Calculated properties

Task: estimate the HSE result for AgF6Rb2Tl [C2/m, monoclinic].
Answer: calculated smallest direct gap 2.690 eV

Task: estimate the sX-LDA result for Br6Ca2KTl [R3, rhombohedral].
Answer: calculated smallest direct gap 4.622 eV and median energy of the optical transitions 8.380 eV

Task: estimate the r²SCAN result for CoSnTe [P21/c, monoclinic] (on the lattice of RhSnTe) (remark: doubtful: the gap is so narrow that the bands may be crossed or inverted).
Answer: calculated smallest direct gap 0.262 eV

Q: What does HSEsol give for TiZr3SSe7 [P3m1] (+3.6% biaxial strain in the (0001) plane, other dimensions held)?
A: The calculated smallest direct gap is 0.918 eV.

Task: estimate the HSE result for Cs5CuO2Te [P4/mmm, tetragonal].
Answer: calculated smallest direct gap 1.950 eV

Task: estimate the revPBE0 result for ordered Cs2AgP0.5As0.5 [Amm2, orthorhombic] (+0.8% biaxial strain in the (100) plane).
Answer: calculated smallest direct gap 2.404 eV

Task: estimate the PBE0@PBE result for MgCdSe2 [P3m1].
Answer: calculated smallest direct gap 2.938 eV

Task: estimate the DSH result for CS2 [Cmce, orthorhombic] (+4.5% biaxial strain in the (010) plane, other dimensions held).
Answer: calculated smallest direct gap 6.383 eV